Simulation summary

[r²SCAN] Ta-doped Σ7 (321)[-111] symmetric tilt grain boundary of fcc Ir, solute in place of Ir, solute density per area 1.21 nm⁻²: shortest tantalum-iridium distance = 2.65 Å, Bader-analysis charge state of the tantalum solute (negative = electrons gained) = 1.79 e, normal expansion relative to the clean grain boundary = 0.02 Å